Task: estimate the r2SCAN on r2SCAN+rVV10 geometries result for the adsorbed product of the step B-O-H* + HfCl4 → B-O-HfCl3* + HCl (earlier: BCl3 binds at O-H and loses Cl as HCl, then H2O replaces the grafted group's Cl with OH, releasing HCl (twice)) on SiO2(101) (α-cristobalite, single SiOH: 4.9 nm⁻²) (coverage 0.61 per nm²) (remark: the product may have lower forms).
Answer: adsorption-induced vacuum level shift ΔE_vac (relative to the surface without adsorbate) 0.66 eV